Simulation summary

When LaY2In6 in P6/mmm is calculated with LDA (remark: doubtful: it includes the strain energy of another functional's geometry), the formation energy is -0.5 eV per atom. We ran GGA-PBEsol on NiAg2Cu4 in I4mm and found that its formation energy is 0.1 eV per atom. We ran HSE on PdCu5 in Cmmm (remark: doubtful: it includes the strain energy of another functional's geometry) and found that its formation energy is -0.1 eV per atom. When Sc3CoAg2 in Cmmm is calculated with optB86b-vdW (remark: doubtful: it includes the strain energy of another functional's geometry), the formation energy is -0.3 eV per atom. We ran MACE-MPA-0 (machine-learned potential) on NiSr₈Ba₆ in #148 and found that its formation energy is 0.0 eV per atom. We ran vdW-DF3-opt2 on TlBaSb in #186 (remark: doubtful: it includes the strain energy of another functional's geometry) and found that its formation energy is -0.7 eV per atom. When Zr₂Se₃Te in #8 is calculated with r²SCAN (remark: doubtful: it includes the strain energy of another functional's geometry), the formation energy is -1.4 eV per atom. We ran SCAN on InAlOs₂O₈ in #2 (remark: doubtful: it includes the strain energy of another functional's geometry) and found that its formation energy is -1.7 eV per atom.